First-principles data

## orthorhombic Ga2Ba3Si3 (Cmcm)
r²SCAN results
orbital-resolved DOS at E_F for Ba 5d (eV⁻¹ per Ba atom): 0.30
orbital-resolved DOS at E_F for Ga 4s (eV⁻¹ per Ga atom): 0.016
orbital-resolved DOS at E_F for Ga 4p (eV⁻¹ per Ga atom): 0.11
orbital-resolved DOS at E_F for Si 3p (eV⁻¹ per Si atom): 0.24

## monoclinic CoSc2As (P2_1/m)
r²SCAN results
orbital-resolved DOS at E_F for Sc 3d (eV⁻¹ per Sc atom): 0.23
orbital-resolved DOS at E_F for Co 3d (eV⁻¹ per Co atom): 0.37
orbital-resolved DOS at E_F for As 4s (eV⁻¹ per As atom): 0.009
orbital-resolved DOS at E_F for As 4p (eV⁻¹ per As atom): 0.12